Calculated properties

According to DFT (LDA), Cu3Au-type Rh3Hf has a near-Fermi-level density of states (DOS, window half-width ≈ 0.2 eV) of 0.831 states/eV per atom, an average vF of 4.533 10⁵ m/s, a Hill-averaged shear modulus GH of 137.2 GPa, a polycrystalline Young's modulus (Hill) of 351.2 GPa, a single-crystal elastic constant C11 of 390.6 GPa and a single-crystal elastic constant C12 of 203.2 GPa.
According to DFT-PBE, orthorhombic Bi2ZnSr2 (space group Ibam) has a near-Fermi-level density of states (DOS, window half-width ≈ 0.2 eV) of 0.077 states/eV per atom.
At the AM05 level, zinc-blende BiIn (-2.4% (110) biaxial strain) (remark: doubtful) shows a near-Fermi-level density of states (DOS, window half-width ≈ 0.2 eV) of 0.091 states/eV per atom.
According to DFT-PBEsol, orthorhombic GaCsOTe (space group Pmm2) has a near-Fermi-level density of states (DOS, window half-width ≈ 0.2 eV) of 0.188 states/eV per atom and an average vF of 9.106 10⁵ m/s.
According to DFT-PBE, SrSi2Ge (space group P4/mmm) (at 0.5 GPa) (remark: doubtful) has a near-Fermi-level density of states (DOS, window half-width ≈ 0.2 eV) of 0.266 states/eV per atom and an average vF of 6.345 10⁵ m/s.
At the revTPSS level, Li2FeO2 (space group P-3m1) (on the lattice of Li2MnO2) shows a near-Fermi-level density of states (DOS, window half-width ≈ 0.2 eV) of 0.328 states/eV per atom, a DOS spin polarization near EF of -100 % and a maximum atom-resolved spin moment of 3.563 μ_B.
According to LAK, rhombohedral InAgAu4La2 (space group R-3m) has a near-Fermi-level density of states (DOS, window half-width ≈ 0.2 eV) of 0.487 states/eV per atom.
In experiments on Fe0.5Co0.5 (alloy), the ordered moment is 2.9 μB (for Fe, neutron diffraction). According to rSCAN, CoFe (space group R-3m) (remark: doubtful: it relaxed to a cell whose proportions differ from the given one's by over 8%) has a near-Fermi-level density of states (DOS, window half-width ≈ 0.2 eV) of 0.675 states/eV per atom, an average vF of 4.205 10⁵ m/s, a DOS spin polarization near EF of -63.70 %, a maximum atom-resolved spin moment of 2.922 μ_B and a structural energy difference relative to the Pmm2 form of 120.6 meV per atom.
According to DFT-r2SCAN, rhombohedral WVN2 (space group R-3m) (remark: doubtful) has a near-Fermi-level density of states (DOS, window half-width ≈ 0.2 eV) of 0.743 states/eV per atom and an average vF of 4.586 10⁵ m/s.
At the DFT-PBE level, orthorhombic ZrHfSi4 (space group F222) shows a near-Fermi-level density of states (DOS, window half-width ≈ 0.2 eV) of 0.318 states/eV per atom.
According to DFT-PBEsol, cubic AlPtZrHf (space group F-43m) has a near-Fermi-level density of states (DOS, window half-width ≈ 0.2 eV) of 1.543 states/eV per atom and an average vF of 2.434 10⁵ m/s.
At the DFT-PBEsol level, La2FeAlO6 (space group Fm-3m) shows a near-Fermi-level density of states (DOS, window half-width ≈ 0.2 eV) of 0.448 states/eV per atom and a maximum atom-resolved spin moment of 0.875 μ_B.
According to DFT-PBEsol, orthorhombic WTiO5 (space group Amm2) (+2.4% (001) biaxial strain) (remark: doubtful: the average over energy may be far from the value at the Fermi level itself, and can even change the other way) has a near-Fermi-level density of states (DOS, window half-width ≈ 0.2 eV) of 0.087 states/eV per atom.
According to DFT (LDA), rhombohedral Bi2AlGa (space group R3m) (remark: doubtful) has a near-Fermi-level density of states (DOS, window half-width ≈ 0.2 eV) of 0.068 states/eV per atom.
At the PBE+rVV10L level, orthorhombic Al3Ru3Ta2 (space group Pmmm) shows a near-Fermi-level density of states (DOS, window half-width ≈ 0.2 eV) of 0.470 states/eV per atom.
According to DFT (LDA), trigonal CuHgSTe (space group P3m1) has a near-Fermi-level density of states (DOS, window half-width ≈ 0.2 eV) of 0.417 states/eV per atom and an average vF of 4.855 10⁵ m/s.
At the DFT-PBE level, trigonal NiCo2Ge2Si (space group P3m1) shows a near-Fermi-level density of states (DOS, window half-width ≈ 0.2 eV) of 0.550 states/eV per atom.
According to RPBE, monoclinic Cu2AgGe (space group Pm) (-4.5% strain applied along the [010] axis) has a near-Fermi-level density of states (DOS, window half-width ≈ 0.2 eV) of 0.265 states/eV per atom.
At the DFT-PBEsol level, monoclinic NiSbS4 (space group P2/m) shows a near-Fermi-level density of states (DOS, window half-width ≈ 0.2 eV) of 0.489 states/eV per atom.
According to DFT-r2SCAN, cubic VSrO3 (space group Pm-3m) (in the unit cell of SrMoO3) has a near-Fermi-level density of states (DOS, window half-width ≈ 0.2 eV) of 0.340 states/eV per atom, a DOS spin polarization near EF of 99.99 % and a maximum atom-resolved spin moment of 1.075 μ_B.
According to DFT-PBE, monoclinic PdTiSi2 (space group P21/m) (+2.4% shear, axes [001] and [010]) has a near-Fermi-level density of states (DOS, window half-width ≈ 0.2 eV) of 0.330 states/eV per atom.
According to PW91, trigonal In3Au2Pd (space group P3m1) (in the unit cell of NiAu2In3) (remark: doubtful) has a near-Fermi-level density of states (DOS, window half-width ≈ 0.2 eV) of 0.289 states/eV per atom.
At the revPBE level, MnRuCo2Ge2 (space group P-3m1) shows a near-Fermi-level density of states (DOS, window half-width ≈ 0.2 eV) of 0.438 states/eV per atom, a DOS spin polarization near EF of 68.79 % and a maximum atom-resolved spin moment of 3.146 μ_B.
According to DFT (LDA), β-AlCo (at p = 5 GPa) has a near-Fermi-level density of states (DOS, window half-width ≈ 0.2 eV) of 0.387 states/eV per atom and an average vF of 3.442 10⁵ m/s.